Simulation summary

Crystal & Case & Functional & Remark & Shortest bond from adsorbate Hf to surface Mo [Å] \\
\hline
HfCp2Me2 adsorbed on bare Mo(110) & coverage 0.89 per nm², intact & vdW-DF2 & partly dissociated, with a bond stretched by over 18%; at best metastable, as a reacted form is lower in r2SCAN+rVV10 & 2.85 \\